DFT results

Q: What does DFT (r2SCAN) give for In6WO12 (space group R-3) (+2.4% biaxial strain in the (10-10) plane) (remark: doubtful)?
A: The orientationally averaged effective hole mass (harmonic average) is 4.690 mₑ.

Task: estimate the DFT-PBEsol result for rhombohedral Mg₂Cd₂ZnSe₅ (space group R3m) (remark: doubtful: the gap is so narrow that the bands may be inverted).
Answer: orientationally averaged effective hole mass (harmonic average) 0.590 mₑ

Task: estimate the DFT (r2SCAN) result for monoclinic SbAs₃Te₆ (space group P2₁/m).
Answer: orientationally averaged effective hole mass (harmonic average) 0.339 mₑ

Q: What does DFT (r2SCAN) give for orthorhombic barium metasilicate (biaxially strained by -3.6% in the (100) plane)?
A: The orientationally averaged effective hole mass (harmonic average) is 6.841 mₑ and the mean in-plane stress σ∥ (positive = tensile) is -4.456 GPa.